DFT results

| Compound | Functional | Result |
|---|---|---|
| B-for-Si substitution at plane 3, site 2 (4-fold coordinated by Si) in a-Ti₀.₅₀Si₀.₅₀-on-Si contact sample 10 | HSE06 + SOC | segregation energy from the bulk -0.6 eV; shift of the electron barrier 0.690 eV |
| P in a void of the film (site 3, with 4 Ti and 4 Si as neighbours) at a contact of amorphous Ti0.50Si0.50 on Si, sample 17 | HSE06 + SOC | segregation energy from the bulk -0.84 eV; shift of the electron barrier 0.023 eV |
| As in a void of the film (site 2, with 2 Ti and 6 Si as neighbours) at a contact of amorphous Ti0.50Si0.50 on Si, sample 1 | HSE06 + SOC | segregation energy from the bulk -0.93 eV; shift of the electron barrier 0.223 eV |
| P in a void on the film side of the a-Ti₀.₅₀(Si,Ge)0.50/Si₀.₅Ge₀.₅ interface (sample 14, site 1, coordinated by 1 Ti, 2 Ge and 4 Si) | r2SCAN (VASP, relaxed, k points: 4) | segregation energy from the bulk 0.96 eV; shift of the electron barrier -0.015 eV; volume added by the dopant 11.8 Å³ |
| Si₀.₅Ge₀.₅ contacted by amorphous Ti₀.₃₃(Si,Ge)0.67 (sample 4) with Se in place of Ge at site 3 of plane 4 (neighboring atoms: 1 Ge, 3 Si) | HSE06 (VASP, unrelaxed, k points: 4) | segregation energy from the bulk -0.6 eV; shift of the electron barrier -0.424 eV |
| Al-doped a-Ti₀.₆₂(Si,Ge)0.38/Si₀.₅Ge₀.₅ contact sample 1 (dopant on Si site 1, plane 3, coordination: 2 Ge + 2 Si) | HSE06 + SOC | segregation energy from the bulk -0.4 eV; shift of the electron barrier 0.446 eV |
| Ga for Si in plane 1 (site 2, with 3 Co and 4 Si as neighbours) at a contact of amorphous Co0.50Si0.50 on Si, sample 1 | HSE06 (our DFT code, unrelaxed, k points: 2) | segregation energy from the bulk -0.63 eV; shift of the electron barrier 0.04 eV |
| sample 3 of the Si/amorphous Ti₀.₅₀Si₀.₅₀ junction with Si replaced by Ga at site 1 of the film (neighbour shell of 4 Ti and 3 Si) | r2SCAN (VASP, relaxed) | segregation energy from the bulk -0.86 eV; shift of the electron barrier 0.02 eV; volume added by the dopant 2.01 Å³ |
| S for Ge in the film (site 6, with 7 Ti and 2 Si as neighbours) at a contact of amorphous Ti0.62(Si,Ge)0.38 on Si0.5Ge0.5, sample 4 | r2SCAN (VASP, unrelaxed, k points: 4) | segregation energy from the bulk -2.48 eV; shift of the electron barrier -0.014 eV |
| sample 7 of the Si/amorphous Ti₀.₅₀Si₀.₅₀ junction with Si replaced by S at site 11 of the film (neighbour shell of 7 Ti and 2 Si) | HSE06 + SOC | segregation energy from the bulk -2.53 eV; shift of the electron barrier 0.000 eV |
| Al-for-Si substitution at plane 2, site 1 (4-fold coordinated by Si) in a-Ti₀.₅₀Si₀.₅₀-on-Si contact sample 23 | HSE06 + SOC | segregation energy from the bulk -0.6 eV; shift of the electron barrier 0.300 eV |
| Ga-doped a-Ti₀.₅₀(Si,Ge)0.50/Si₀.₅Ge₀.₅ contact sample 3 (dopant on Si site 1, plane 3, coordination: 2 Ge + 2 Si) | r2SCAN (VASP, relaxed) | segregation energy from the bulk -0.37 eV; shift of the electron barrier 0.260 eV; volume added by the dopant -4.83 Å³ |
| As-doped a-Ti₀.₃₃(Si,Ge)0.67/Si₀.₅Ge₀.₅ contact sample 2 (dopant on Si site 1, plane 1, coordination: 2 Ge + 2 Si) | HSE06 (VASP, unrelaxed) | segregation energy from the bulk -1.05 eV; shift of the electron barrier -0.321 eV |
| P-doped a-Co₀.₅₀Si₀.₅₀/Si contact sample 2 (dopant on Si site 1, layer 1, coordination: 1 Co + 3 Si) | HSE06 (our DFT code, unrelaxed, k points: 2, spin: True) | segregation energy from the bulk -0.78 eV; shift of the electron barrier -0.370 eV |
| Sn-for-Si substitution at plane 4, site 1 (4-fold coordinated by Si) in a-Mo₀.₃₃Si₀.₆₇-on-Si contact sample 2 | r2SCAN (VASP, relaxed, k points: 4, spin orbit: False) | segregation energy from the bulk 0.07 eV; shift of the electron barrier -0.046 eV; volume added by the dopant 8.13 Å³ |
| Sb-doped a-Ti₀.₅₀(Si,Ge)0.50/Si₀.₅Ge₀.₅ contact sample 12 (dopant on Si site 2, plane 3, coordination: 2 Ge + 2 Si) | HSE06 + SOC | segregation energy from the bulk -0.92 eV; shift of the electron barrier -0.960 eV |